Calculations on the Pd-doped (11-21)[1-100] symmetric tilt GB in hcp Ru (substituted for Ru where the boundary is most open, one solute atom per 0.84 nm² of grain boundary) with r2SCAN (remark: this method missed its lab check) yield a solute binding energy relative to a substitutional site in bulk Ru, negative if bound of -0.27 eV.